DFT (LDA) run on monoclinic Sr2CN2BrI (space group Cm, #8) finished: calculated smallest direct gap = 3.965 eV
DD-RSH-CAM run on rhombohedral AlBN2 (space group R3m, #160), at 10 gigapascals finished: calculated smallest direct gap = 6.125 eV